Computed values

Ga2Al5As4Sb3 (space group R3m) | PET-OMat-S (machine-learned potential) | elastic modulus C44 29.78 GPa | ν_VRH 0.254 | Vickers hardness predicted by an empirical model 4.928 GPa | polycrystalline longitudinal elastic wave velocity v_l 4.835 km s⁻¹ | polycrystalline transverse sound velocity 2.777 km s⁻¹ | θ_D from elastic constants 308.7 K
VCu8 (space group I4/mmm) | PET-OMat-S (machine-learned potential) | elastic modulus C44 76.43 GPa | ν_VRH 0.358 | polycrystalline longitudinal elastic wave velocity v_l 4.795 km s⁻¹ | polycrystalline transverse sound velocity 2.253 km s⁻¹ | θ_D from elastic constants 328.4 K
ordered Mg0.4Hg0.2Zn0.4S (space group I-4m2) | PET-OMat-S+D3(BJ) (machine-learned potential) | elastic modulus C44 31.60 GPa | ν_VRH 0.346 | polycrystalline longitudinal elastic wave velocity v_l 4.795 km s⁻¹ | polycrystalline transverse sound velocity 2.327 km s⁻¹ | θ_D from elastic constants 278.8 K
Pd5Ag2S (space group I4mm) | PET-OMat-S (machine-learned potential) | elastic modulus C44 26.69 GPa | ν_VRH 0.376
Ca2SnO4 (space group I4/mmm), at 16 GPa | GGA-PBEsol | elastic modulus C44 66.49 GPa | polycrystalline transverse sound velocity 4.096 km s⁻¹ | θ_D from elastic constants 589.3 K
Al7P4As3 (space group R3m) | MACE-MPA-0 (machine-learned potential) | elastic modulus C44 35.34 GPa | ν_VRH 0.308 | Vickers hardness predicted by an empirical model 6.022 GPa | polycrystalline longitudinal elastic wave velocity v_l 7.004 km s⁻¹ | polycrystalline transverse sound velocity 3.692 km s⁻¹ | θ_D from elastic constants 440.0 K
Li3PdGa2Al3 (space group P-62m) | HSE | elastic modulus C44 21.72 GPa | ν_VRH 0.281 | polycrystalline longitudinal elastic wave velocity v_l 5.329 km s⁻¹ | polycrystalline transverse sound velocity 2.943 km s⁻¹ | θ_D from elastic constants 392.3 K
Rh6AgAuZn4 (space group I4/mmm) | PET-OMat-S (machine-learned potential) | elastic modulus C44 97.15 GPa | ν_VRH 0.344 | polycrystalline longitudinal elastic wave velocity v_l 4.577 km s⁻¹ | polycrystalline transverse sound velocity 2.234 km s⁻¹ | θ_D from elastic constants 305.9 K
RhCuSn3 (space group I4mm) | PET-OMat-S (machine-learned potential) | elastic modulus C44 4.09 GPa | ν_VRH 0.423
Na2HfF6 (space group P-31m) | PET-MAD-S 1.6 (machine-learned potential) | elastic modulus C44 40.96 GPa | ν_VRH 0.280 | polycrystalline longitudinal elastic wave velocity v_l 4.243 km s⁻¹ | polycrystalline transverse sound velocity 2.344 km s⁻¹ | θ_D from elastic constants 325.4 K
HfWCN (space group P3m1) | MACE-MPA-0 (machine-learned potential) | elastic modulus C44 61.50 GPa | ν_VRH 0.346 | polycrystalline longitudinal elastic wave velocity v_l 5.159 km s⁻¹ | polycrystalline transverse sound velocity 2.504 km s⁻¹ | θ_D from elastic constants 370.4 K
Mo2IrCo (space group P4/mmm) | MACE-MPA-0 (machine-learned potential) | elastic modulus C44 172.3 GPa | ν_VRH 0.297 | polycrystalline longitudinal elastic wave velocity v_l 6.044 km s⁻¹ | polycrystalline transverse sound velocity 3.245 km s⁻¹ | θ_D from elastic constants 447.3 K